DFT results

r²SCAN predicts that MgVCrCuZnSn (P1, #1) has a ΔHf of 0.04 eV per atom.
r²SCAN gives Li2Y2FeS5 (C2/m, #12) a ΔHf of -1.75 eV per atom.
r²SCAN gives Ba6Bi2O11 (Cm) (no spin) a ΔHf of -2.27 eV per atom.
r²SCAN predicts that TaReB4 (Pmma, #51) has a ΔHf of -0.44 eV per atom.